Relaxed structures from a DFT study of these cases:
- an N vacancy with added 2 H near the interface of SiO2 on the polar faces of Al0.25Ga0.75N
- an N vacancy near the interface of SiO2 on the polar faces of Al0.25Ga0.75N

They can include metastable forms and reference structures, such as a clean host or a free molecule. Learned potentials proposed many of the starting structures, and made any amorphous part.

A periodic cell (Al20Ga59H8N74O73Si33, charge +1), relaxed in r2SCAN:
267
Lattice="11.4786 0 0 -0.4415 11.4701 0 0.8757 -0.6175 24.9292" pbc="T T T"
N 2.263 8.828 0.426
N 8.456 7.172 0.492
N 4.582 11.047 0.555
N 9.364 4.149 0.658
N 6.206 4.886 0.721
N 3.26 5.709 0.691
N 0.122 6.436 0.672
N 5.389 7.92 0.657
N 1.836 0.402 0.845
N 7.183 1.895 0.839
N 0.996 3.385 0.82
N 10.718 9.548 0.818
N 7.742 10.309 0.816
N 10.337 1.127 0.908
N 4.091 2.69 0.932
Ga 7.992 5.395 1.228
Ga 1.883 7.018 1.233
Ga 10.256 7.699 1.205
Ga 4.057 9.284 1.181
Ga 6.75 0.075 1.309
Ga 3.703 0.838 1.268
Ga 11.116 4.689 1.302
Al 4.981 6.164 1.348
Ga 7.176 8.504 1.283
Al 1.013 10.053 1.252
Al 0.557 1.648 1.43
Ga 8.97 2.383 1.368
Ga 2.745 3.97 1.396
Al 9.447 10.844 1.393
Ga 5.869 3.162 1.468
N 7.986 5.435 3.217
N 1.931 6.999 3.231
N 10.232 7.706 3.187
N 7.109 8.471 3.232
N 4.061 9.212 3.192
N 1.06 9.97 3.176
N 6.727 0.08 3.267
N 3.681 0.844 3.252
N 0.588 1.637 3.298
N 8.926 2.398 3.316
N 2.764 3.988 3.334
N 11.128 4.679 3.253
N 4.96 6.207 3.255
N 9.401 10.782 3.271
N 5.86 3.198 3.383
Ga 1.909 0.316 3.841
Ga 0.124 6.468 3.837
Ga 8.467 7.207 3.848
Al 5.373 7.975 3.835
Al 2.34 8.745 3.848
Ga 10.738 9.488 3.816
Ga 10.277 1.116 3.872
Ga 7.16 1.868 3.924
Ga 4.074 2.643 3.909
Ga 0.991 3.431 3.913
Ga 9.348 4.202 3.882
Al 6.271 4.964 3.891
Al 3.217 5.734 3.883
Ga 7.614 10.262 3.86
Ga 4.525 11.008 3.87
N 1.892 0.322 5.802
N 10.264 1.105 5.81
N 9.394 4.21 5.833
N 6.268 4.957 5.795
N 3.181 5.734 5.798
N 0.141 6.436 5.822
N 8.464 7.223 5.805
N 5.353 8.011 5.757
N 2.359 8.719 5.79
N 10.721 9.493 5.771
N 7.566 10.29 5.821
N 4.546 10.992 5.844
N 7.133 1.837 5.867
N 4.059 2.633 5.857
N 0.953 3.439 5.852
Al 6.713 0.076 6.408
Ga 3.662 0.826 6.441
Ga 0.56 1.617 6.404
Ga 8.929 2.396 6.391
Ga 2.738 3.935 6.448
Al 11.132 4.684 6.415
Al 1.878 6.963 6.395
Ga 10.243 7.715 6.392
Ga 7.121 8.485 6.436
Al 4.091 9.251 6.422
Ga 1.004 10.005 6.398
Ga 9.373 10.773 6.361
Ga 5.83 3.175 6.463
Ga 8.024 5.444 6.478
Ga 4.955 6.228 6.475
N 6.727 0.1 8.298
N 0.582 1.574 8.348
N 8.928 2.391 8.313
N 11.127 4.652 8.307
N 1.878 6.941 8.315
N 10.196 7.728 8.343
N 9.368 10.761 8.301
N 3.631 0.859 8.413
N 5.787 3.21 8.438
N 2.771 3.884 8.409
N 7.968 5.416 8.441
N 7.069 8.449 8.411
N 4.124 9.237 8.365
N 0.996 10.052 8.386
N 4.997 6.223 8.486
Al 1.886 0.356 8.921
Ga 10.242 1.095 8.881
Ga 7.165 1.91 8.933
Ga 11.529 6.446 8.895
Ga 2.335 8.737 8.881
Ga 10.664 9.498 8.941
Ga 7.601 10.249 8.89
Al 4.063 2.629 8.992
Ga 0.972 3.377 8.996
Ga 9.359 4.157 8.987
Ga 3.218 5.66 9.027
Ga 4.546 11.052 9.041
Al 6.261 4.93 9.119
Ga 8.441 7.206 9.059
Al 5.361 7.984 9.102
N 1.843 0.347 10.828
N 10.204 1.104 10.79
N 11.524 6.466 10.819
N 7.584 10.251 10.826
N 7.199 1.86 10.875
N 4.034 2.609 10.873
N 9.358 4.082 10.912
N 2.244 8.666 10.867
N 10.641 9.53 10.94
N 0.927 3.286 10.951
N 3.131 5.701 11.041
N 8.441 7.21 11.012
N 6.263 4.892 11.107
N 5.282 8.008 11.091
Ga 6.581 0.031 11.155
Al 1.752 6.897 11.194
Ga 0.95 10.032 11.227
Ga 9.31 10.834 11.417
Al 0.446 1.516 11.454
Al 8.94 2.336 11.494
Ga 11.122 4.646 11.503
Ga 3.539 0.925 11.602
Ga 5.813 3.03 11.574
Ga 7.139 8.51 11.615
Ga 2.668 3.852 11.673
Ga 8.118 5.384 11.69
Ga 10.225 7.71 11.696
Ga 4.928 6.132 11.832
Al 3.82 8.901 11.831
H 3.824 0.226 12.928
O 6.788 -0.033 13.07
O 11.64 0.912 13.064
O 9.248 2.149 13.198
O 5.623 2.165 13.231
H 2.728 3.758 13.193
O 11.412 5.185 13.213
H 10.434 7.897 13.202
H 6.407 0.89 13.325
O 3.015 9.103 13.333
O 8.74 5.35 13.393
O 7.317 9.006 13.373
O 8.96 11.089 13.646
O 4.935 6.283 13.659
Si 10.262 1.109 13.892
Si 7.415 10.477 13.959
Si 10.138 5.283 14.2
Si 5.394 2.519 14.799
O 6.474 3.696 15.036
Si 3.198 9.241 14.957
O 4.25 10.461 15.048
O 3.851 2.867 15.084
O 10.257 4.01 15.19
Si 4.345 6.38 15.171
O 10.215 6.571 15.217
O 3.07 5.352 15.272
O 10.697 1.481 15.399
O 3.789 7.861 15.475
O 6.88 10.644 15.459
O 1.275 3.275 15.644
O 5.798 1.251 15.715
Si 2.784 3.849 15.819
O 1.864 9.524 15.832
Si 5.834 -0.34 15.966
Si 11.186 2.956 15.958
O 7.997 5.545 16.113
Si 7.344 4.064 16.338
O 5.383 6.216 16.424
Si 9.137 6.688 16.407
O 8.712 8.265 16.572
O 10.927 9.729 16.723
O 8.37 2.905 16.797
Si 0.982 9.43 17.202
O 3.143 3.85 17.375
Si 9.491 9.415 17.43
O 10.84 3.009 17.548
O 5.079 10.677 17.459
O 6.282 4.118 17.57
O 8.559 10.721 17.713
Si 5.821 5.636 17.893
O 9.702 6.276 17.869
O 1.073 7.984 17.971
Si 9.314 2.913 18.133
O 1.494 10.583 18.243
O 7.127 6.267 18.667
Si 3.229 4.651 18.765
O 1.938 5.606 18.914
O 4.535 5.62 18.854
O 9.906 8.911 18.915
Si 5.478 -0.359 19.023
O 9.137 1.559 18.976
Si 8.663 5.776 19.02
Si 8.553 0.061 19.078
O 8.867 4.162 19.077
O 4.52 0.942 19.166
O 6.979 0.117 19.328
Si 1.477 7.107 19.297
Si 1.731 -0.341 19.77
O 3.384 3.464 19.828
O 4.556 9.787 19.843
O 2.111 1.214 19.977
O 2.724 7.864 19.989
Si 3.587 1.895 20.112
O 11.239 10.885 20.192
Si 10.027 9.83 20.253
O 9.091 6.451 20.412
O 11.738 6.875 20.365
O 8.709 10.744 20.366
Si 3.348 9.156 20.731
O 2.213 10.307 20.81
Si 10.357 7.122 21.159
O 10.208 8.717 21.388
O 4.317 1.936 21.546
O 5.766 -0.239 22.067
O 3.665 8.698 22.265
Si 5.229 1.167 22.607
O 10.222 6.477 22.678
O 6.161 8.623 23.122
O 5.334 4.178 23.206
O 1.561 7.296 23.2
O 8.769 4.11 23.347
O 11.49 4.216 23.265
O 2.733 4.698 23.311
O 6.43 1.932 23.388
O 10.146 1.895 23.365
O 7.408 6.247 23.375
O 8.171 -0.569 23.547
O 1.522 0.874 23.468
O 4.673 6.599 23.506
O 8.729 8.321 23.53
Si 2.681 8.379 23.533
Ga 5.987 10.356 23.492
Ga 1.16 5.56 23.641
O 10.309 10.347 23.614
O 4.108 0.627 23.733
Ga 7.006 3.722 23.701
Si 8.963 6.74 23.681
O 1.956 9.85 23.654
Si 10.186 3.444 23.767
Si 4.184 5.069 23.812
Si 6.145 7.222 23.803
Ga 11.255 0.591 23.851
Si 2.682 -0.069 24.011
Si 8.833 9.848 23.973
H 8.015 1.254 24.742
H 1.901 2.756 24.723
H 11.543 9.021 24.725
H 5.066 2.127 24.849

A periodic cell (Al20Ga59H8N74O73Si33, charge -1), relaxed in r2SCAN:
267
Lattice="11.4786 0 0 -0.4415 11.4701 0 0.8757 -0.6175 24.9292" pbc="T T T"
N 2.277 8.855 0.414
N 8.468 7.202 0.499
N 4.6 11.074 0.547
N 9.378 4.178 0.644
N 6.22 4.915 0.706
N 3.274 5.735 0.685
N 0.135 6.462 0.668
N 5.404 7.948 0.652
N 1.854 0.429 0.83
N 7.199 1.925 0.825
N 1.011 3.411 0.81
N 10.736 9.578 0.808
N 7.763 10.341 0.807
N 10.356 1.152 0.892
N 4.106 2.717 0.91
Ga 8.005 5.42 1.237
Ga 1.897 7.045 1.24
Ga 10.274 7.729 1.217
Ga 4.072 9.312 1.188
Ga 6.768 0.106 1.313
Ga 3.721 0.867 1.274
Ga 11.131 4.715 1.308
Ga 7.189 8.536 1.294
Al 1.031 10.081 1.26
Al 0.575 1.676 1.43
Ga 8.989 2.411 1.365
Ga 2.761 3.994 1.399
Al 4.996 6.191 1.351
Al 9.468 10.872 1.398
Ga 5.881 3.191 1.462
N 3.701 0.877 3.239
N 11.147 4.711 3.247
N 8.003 5.465 3.213
N 4.978 6.238 3.248
N 1.95 7.031 3.222
N 10.251 7.737 3.184
N 7.127 8.5 3.227
N 4.081 9.244 3.18
N 1.081 10.002 3.168
N 6.748 0.113 3.256
N 0.609 1.669 3.288
N 8.951 2.432 3.3
N 2.783 4.02 3.325
N 9.425 10.814 3.263
N 5.875 3.234 3.366
Al 5.39 8.007 3.848
Ga 10.76 9.519 3.832
Ga 1.931 0.349 3.855
Ga 10.3 1.148 3.882
Ga 7.18 1.909 3.919
Ga 4.092 2.674 3.923
Ga 1.011 3.463 3.926
Ga 9.37 4.235 3.894
Al 6.287 4.995 3.903
Al 3.236 5.764 3.894
Ga 0.144 6.499 3.853
Ga 8.486 7.238 3.864
Al 2.362 8.777 3.859
Ga 7.637 10.292 3.865
Ga 4.543 11.041 3.88
N 1.919 0.358 5.793
N 10.287 1.14 5.805
N 7.159 1.885 5.838
N 0.973 3.477 5.849
N 9.42 4.25 5.832
N 6.285 4.993 5.793
N 3.2 5.768 5.793
N 0.166 6.471 5.818
N 8.487 7.256 5.807
N 5.372 8.046 5.755
N 2.387 8.755 5.778
N 10.746 9.523 5.771
N 7.597 10.316 5.801
N 4.571 11.03 5.829
N 4.078 2.669 5.851
Al 6.747 0.119 6.387
Ga 0.589 1.651 6.421
Ga 8.95 2.433 6.402
Al 11.158 4.722 6.441
Al 1.906 7.004 6.414
Ga 10.269 7.745 6.417
Ga 1.036 10.041 6.418
Ga 9.397 10.806 6.376
Ga 3.688 0.862 6.48
Ga 5.846 3.207 6.486
Ga 2.761 3.971 6.478
Ga 8.04 5.476 6.497
Ga 4.97 6.264 6.503
Ga 7.138 8.517 6.453
Al 4.117 9.294 6.453
N 6.799 0.156 8.226
N 0.61 1.612 8.342
N 8.96 2.439 8.309
N 11.152 4.701 8.324
N 1.904 6.987 8.31
N 9.399 10.794 8.302
N 3.66 0.899 8.417
N 5.806 3.242 8.435
N 2.785 3.927 8.417
N 7.984 5.45 8.446
N 10.225 7.752 8.354
N 7.086 8.48 8.412
N 4.155 9.286 8.368
N 1.026 10.086 8.371
N 5.009 6.257 8.489
Ga 10.273 1.138 8.888
Ga 7.192 1.94 8.939
Ga 0.103 6.491 8.946
Ga 2.373 8.783 8.925
Ga 10.702 9.529 8.945
Ga 7.609 10.296 8.883
Al 1.923 0.394 8.976
Ga 0.995 3.408 9.024
Ga 9.382 4.197 9.01
Al 4.071 2.659 9.061
Al 6.268 4.962 9.141
Ga 3.224 5.707 9.077
Ga 8.46 7.241 9.077
Al 5.363 8.024 9.14
Ga 4.624 11.133 9.108
N 1.767 0.369 10.82
N 10.192 1.148 10.791
N 7.589 10.277 10.814
N 7.215 1.907 10.869
N 4.034 2.717 10.898
N 9.376 4.121 10.93
N 11.572 6.507 10.871
N 2.25 8.72 10.876
N 10.645 9.536 10.932
N 0.926 3.313 10.966
N 8.456 7.238 11.022
Ga 6.521 0.053 11.094
N 6.283 4.937 11.11
N 3.135 5.768 11.066
N 5.277 8.007 11.106
Ga 0.961 10.08 11.213
Al 1.79 6.986 11.335
Ga 9.318 10.854 11.33
Al 0.449 1.524 11.469
Al 8.929 2.369 11.508
Ga 5.791 3.057 11.536
Ga 11.149 4.678 11.515
Ga 7.117 8.54 11.598
Ga 2.701 3.885 11.675
Ga 8.114 5.413 11.693
Ga 10.232 7.746 11.703
Ga 4.937 6.175 11.848
Al 3.816 9.001 11.933
H 4.161 10.528 12.146
Ga 3.377 1.019 12.254
O 6.834 0.017 13.028
O 11.586 0.914 13.077
O 5.678 2.207 13.222
O 9.22 2.16 13.219
H 2.607 3.942 13.2
H 10.426 7.915 13.216
H 6.474 0.942 13.283
O 11.367 5.173 13.252
O 8.685 5.333 13.424
O 2.862 8.585 13.393
O 7.32 9.021 13.358
O 4.965 6.215 13.714
O 8.925 11.102 13.784
Si 10.218 1.102 13.911
Si 7.379 10.492 13.948
Si 10.086 5.262 14.215
Si 5.336 2.476 14.772
Si 3.124 9.021 14.937
O 4.099 10.323 14.922
O 3.806 2.889 15.033
O 6.424 3.61 15.135
O 10.211 4.011 15.242
Si 4.372 6.327 15.214
O 10.155 6.547 15.247
O 3.036 5.371 15.322
O 10.678 1.482 15.42
O 6.734 10.577 15.424
O 3.896 7.812 15.639
O 5.613 1.15 15.653
O 1.239 3.29 15.672
Si 2.756 3.849 15.801
O 1.804 9.335 15.834
Si 5.218 11.023 15.852
Si 11.155 2.947 15.973
O 7.964 5.455 16.182
Si 7.31 3.975 16.407
Si 9.082 6.621 16.435
O 5.389 6.069 16.479
O 8.619 8.189 16.599
O 10.871 9.622 16.706
O 8.354 2.821 16.836
Si 0.925 9.332 17.189
O 3.152 3.798 17.359
Si 9.431 9.344 17.407
O 4.895 10.596 17.367
O 10.826 2.968 17.579
O 6.296 4.018 17.684
O 8.536 10.677 17.668
O 9.67 6.23 17.9
Si 5.807 5.537 17.959
O 1.013 7.922 18.018
Si 9.305 2.85 18.16
O 1.423 10.522 18.204
O 7.102 6.192 18.742
Si 3.193 4.582 18.754
Si 5.389 -0.412 18.915
O 1.899 5.538 18.899
O 4.509 5.529 18.91
O 9.834 8.851 18.902
Si 8.492 0 19.025
O 9.104 1.491 18.997
O 4.463 0.908 19.099
O 8.868 4.099 19.115
Si 8.649 5.712 19.055
O 6.905 0.044 19.187
Si 1.461 7.036 19.311
Si 1.657 -0.421 19.736
O 3.278 3.389 19.817
O 4.481 9.774 19.809
O 2.082 1.115 19.994
O 2.74 7.762 19.982
Si 3.545 1.829 20.082
O 11.149 10.862 20.138
Si 9.953 9.787 20.222
O 8.61 10.668 20.327
O 9.094 6.387 20.445
O 11.743 6.822 20.407
Si 3.304 9.095 20.701
O 2.096 10.17 20.765
Si 10.351 7.092 21.171
O 10.184 8.69 21.364
O 4.331 1.899 21.487
O 5.784 -0.246 22.058
O 3.658 8.686 22.239
Si 5.246 1.167 22.574
O 10.23 6.49 22.705
O 6.167 8.642 23.113
O 5.335 4.186 23.203
O 11.501 4.239 23.248
O 1.557 7.326 23.204
O 6.446 1.949 23.338
O 10.173 1.918 23.349
O 8.776 4.111 23.326
O 2.743 4.733 23.302
O 1.54 0.895 23.449
O 7.424 6.27 23.378
O 8.188 -0.548 23.532
O 4.695 6.614 23.498
O 8.738 8.35 23.527
Si 2.687 8.401 23.529
Ga 6.004 10.374 23.498
Ga 1.166 5.585 23.646
O 1.983 9.881 23.629
O 10.323 10.372 23.582
O 4.122 0.657 23.707
Ga 7.014 3.736 23.695
Si 8.972 6.772 23.699
Ga 11.276 0.612 23.847
Si 10.199 3.466 23.758
Si 4.195 5.09 23.814
Si 6.159 7.246 23.805
Si 2.701 -0.041 24.002
Si 8.852 9.877 23.969
H 8.035 1.279 24.728
H 1.915 2.786 24.714
H 11.563 9.044 24.716
H 5.067 2.15 24.827

A periodic cell (Al20Ga59H8N74O73Si33, charge -1), relaxed in r2SCAN:
267
Lattice="11.4786 0 0 -0.4415 11.4701 0 0.8757 -0.6175 24.9292" pbc="T T T"
N 2.281 8.873 0.416
N 8.472 7.218 0.507
N 4.606 11.091 0.559
N 9.38 4.194 0.657
N 6.221 4.931 0.716
N 3.275 5.753 0.697
N 0.136 6.481 0.676
N 5.408 7.964 0.664
N 1.858 0.448 0.834
N 7.202 1.942 0.834
N 1.014 3.432 0.818
N 10.739 9.598 0.814
N 7.768 10.356 0.814
N 10.357 1.168 0.898
N 4.11 2.736 0.92
Ga 8.007 5.438 1.245
Ga 1.898 7.066 1.244
Ga 10.276 7.749 1.222
Ga 4.075 9.329 1.195
Ga 6.775 0.122 1.322
Ga 3.726 0.886 1.279
Ga 11.133 4.735 1.317
Ga 7.194 8.553 1.304
Al 1.035 10.1 1.261
Al 0.576 1.695 1.429
Ga 8.992 2.428 1.374
Ga 2.763 4.014 1.408
Al 4.998 6.21 1.36
Al 9.469 10.89 1.408
Ga 5.886 3.209 1.473
N 3.703 0.902 3.248
N 8.006 5.492 3.224
N 1.951 7.058 3.228
N 10.252 7.762 3.191
N 7.129 8.528 3.242
N 4.083 9.269 3.189
N 1.081 10.025 3.17
N 6.751 0.137 3.267
N 0.607 1.696 3.288
N 8.95 2.455 3.312
N 2.784 4.047 3.335
N 11.149 4.737 3.258
N 4.981 6.265 3.259
N 9.423 10.839 3.274
N 5.881 3.257 3.38
Ga 1.927 0.374 3.849
Ga 10.76 9.544 3.836
Ga 10.301 1.173 3.891
Ga 7.184 1.928 3.935
Ga 4.095 2.702 3.925
Ga 1.01 3.486 3.931
Ga 9.371 4.259 3.903
Al 6.289 5.024 3.91
Al 3.237 5.796 3.9
Ga 0.146 6.527 3.861
Ga 8.489 7.266 3.875
Al 5.392 8.035 3.86
Al 2.362 8.804 3.864
Ga 7.636 10.32 3.885
Ga 4.547 11.065 3.887
N 1.908 0.387 5.784
N 10.288 1.17 5.814
N 9.421 4.277 5.843
N 6.287 5.03 5.802
N 3.204 5.809 5.801
N 0.171 6.506 5.827
N 8.49 7.292 5.82
N 5.371 8.082 5.77
N 2.387 8.79 5.782
N 10.743 9.555 5.771
N 7.59 10.356 5.828
N 4.569 11.061 5.841
N 7.161 1.906 5.862
N 4.082 2.706 5.857
N 0.974 3.505 5.858
Al 6.735 0.147 6.426
Ga 3.672 0.891 6.45
Ga 0.587 1.677 6.431
Ga 8.956 2.459 6.417
Al 11.162 4.758 6.444
Al 1.909 7.046 6.429
Ga 10.275 7.785 6.434
Ga 1.029 10.069 6.423
Ga 9.402 10.835 6.392
Ga 5.857 3.244 6.48
Ga 2.76 4.015 6.467
Ga 8.045 5.511 6.502
Ga 4.973 6.303 6.516
Ga 7.138 8.553 6.471
Al 4.108 9.325 6.465
N 6.757 0.187 8.294
N 8.957 2.464 8.327
N 11.164 4.739 8.325
N 1.914 7.041 8.325
N 9.4 10.828 8.31
N 3.627 0.946 8.381
N 0.607 1.64 8.358
N 5.817 3.288 8.434
N 2.794 3.982 8.409
N 7.99 5.485 8.448
N 10.238 7.798 8.367
N 7.087 8.524 8.428
N 4.143 9.334 8.387
N 1.016 10.125 8.359
N 5.016 6.31 8.512
Ga 10.271 1.158 8.915
Ga 7.622 10.335 8.913
Al 1.897 0.396 8.972
Ga 7.192 1.98 8.963
Al 4.077 2.708 8.964
Ga 1.004 3.444 9.014
Ga 9.395 4.234 9.004
Ga 0.114 6.537 8.957
Ga 2.343 8.849 8.989
Ga 10.721 9.58 9.011
Al 6.276 5.011 9.146
Ga 3.225 5.762 9.086
Ga 8.475 7.28 9.074
Ga 4.585 11.169 9.088
Al 5.363 8.086 9.159
N 10.251 1.171 10.814
N 4.055 2.638 10.82
N 7.609 10.332 10.821
N 1.901 0.388 10.854
N 7.251 1.983 10.899
N 9.411 4.165 10.917
N 0.128 6.55 10.878
N 2.262 8.78 10.906
N 10.671 9.599 10.943
N 0.966 3.355 10.951
N 8.47 7.262 11.007
N 6.272 4.974 11.118
N 3.154 5.764 11.083
N 5.276 8.133 11.147
Ga 6.723 0.188 11.341
Ga 3.775 0.753 11.285
Al 1.827 7.035 11.351
Ga 9.348 10.878 11.436
Al 0.527 1.573 11.473
Al 8.996 2.425 11.514
Ga 11.184 4.728 11.504
Ga 5.797 3.102 11.579
Ga 7.161 8.576 11.614
Ga 2.725 3.861 11.67
Ga 8.138 5.448 11.691
Ga 10.255 7.809 11.701
Ga 0.948 10.117 11.676
Ga 4.934 6.236 11.877
Al 3.779 9.072 11.954
H 3.639 10.835 12.328
O 6.709 -0.256 13.088
O 11.631 1.072 13.094
O 5.351 2.142 13.093
O 9.212 2.199 13.222
H 2.776 3.775 13.19
H 10.438 7.889 13.219
H 0.969 10.1 13.206
O 11.413 5.156 13.253
O 8.722 5.299 13.405
O 3.022 8.463 13.409
O 7.558 8.892 13.368
O 8.95 11.118 13.604
O 5 6.202 13.725
Si 10.223 1.133 13.878
Si 7.4 10.395 13.896
Si 10.121 5.224 14.204
Si 5.325 2.315 14.685
O 4.185 10.17 14.935
O 6.447 3.454 15.013
Si 3.159 8.915 14.97
O 3.809 2.678 15.123
O 10.248 3.96 15.214
Si 4.372 6.228 15.215
O 10.164 6.494 15.248
O 3.097 5.196 15.263
O 10.631 1.419 15.42
O 6.847 10.432 15.424
O 5.701 1.023 15.57
O 1.248 3.175 15.648
O 3.799 7.657 15.712
Si 2.774 3.702 15.803
O 1.819 9.289 15.815
Si 5.328 10.91 15.814
Si 11.16 2.877 15.96
O 7.958 5.356 16.121
Si 7.298 3.866 16.311
Si 9.064 6.529 16.415
O 5.418 5.993 16.452
O 8.602 8.094 16.608
O 10.863 9.535 16.685
O 8.364 2.749 16.793
Si 0.924 9.275 17.164
O 4.972 10.54 17.345
O 3.106 3.723 17.371
Si 9.424 9.255 17.394
O 10.829 2.914 17.562
O 6.273 3.907 17.584
O 8.527 10.587 17.665
Si 5.817 5.423 17.919
O 9.659 6.122 17.872
O 1.03 7.876 18.013
Si 9.303 2.776 18.125
O 1.41 10.478 18.172
O 7.104 6.065 18.721
Si 3.183 4.521 18.751
Si 5.405 -0.453 18.887
O 4.523 5.435 18.876
O 1.906 5.495 18.906
O 9.84 8.776 18.892
Si 8.493 -0.069 19.009
O 9.123 1.411 18.956
Si 8.654 5.612 19.041
O 4.462 0.86 19.064
O 8.86 4 19.108
O 6.911 0.011 19.201
Si 1.474 6.994 19.31
Si 1.652 -0.475 19.707
O 3.261 3.336 19.823
O 4.481 9.744 19.793
O 2.087 1.055 19.979
O 2.763 7.708 19.979
Si 3.548 1.775 20.059
O 11.144 10.807 20.113
Si 9.953 9.727 20.202
O 8.609 10.604 20.315
O 9.111 6.306 20.422
O 11.754 6.787 20.408
Si 3.31 9.057 20.685
O 2.082 10.107 20.735
Si 10.348 7.042 21.154
O 10.172 8.638 21.353
O 4.346 1.861 21.458
O 5.783 -0.259 22.074
O 3.659 8.671 22.232
Si 5.255 1.164 22.57
O 10.219 6.471 22.702
O 6.173 8.652 23.128
O 5.328 4.181 23.223
O 1.547 7.347 23.219
O 6.456 1.953 23.328
O 8.775 4.117 23.341
O 11.507 4.246 23.264
O 2.743 4.753 23.314
O 10.173 1.929 23.364
O 7.428 6.281 23.388
O 8.197 -0.534 23.542
O 1.543 0.913 23.46
O 4.706 6.619 23.507
Si 2.688 8.415 23.525
O 8.75 8.36 23.535
Ga 6.015 10.383 23.514
O 2.004 9.904 23.623
O 10.332 10.381 23.581
O 4.128 0.686 23.714
Ga 7.013 3.739 23.7
Ga 1.164 5.603 23.653
Si 8.977 6.782 23.704
Ga 11.278 0.622 23.85
Si 10.2 3.478 23.77
Si 4.196 5.101 23.826
Si 6.165 7.256 23.817
Si 2.711 -0.019 24.005
Si 8.861 9.888 23.973
H 8.039 1.295 24.738
H 1.917 2.812 24.721
H 11.561 9.065 24.721
H 5.066 2.169 24.836
